DFT results

We ran LAK ΔSCF on r2SCAN geometries on a Ga atom (neighbours O at 1.86, 1.91, 1.91 and 2.00 Å; H at 1.77 Å; nearest metal In at 3.01 Å; 1.77 Å from the defect) at an O vacancy holding two H (charge 0; as two H on metals; the missing O was bonded to 1 In and 2 Ga; nearest metals Ga at 2.0 Å, Ga at 2.1 Å, In at 2.4 Å, In at 2.9 Å and Ga at 3.6 Å) in In-Ga-O in the amorphous phase (In:Ga at. ratio 2:1) (remark: not checked against measurements; a learned potential made the glass) and found that its EB(Ga 2p) − ⟨EB(Ga 2p, defect-free film)⟩ is 0.00 eV.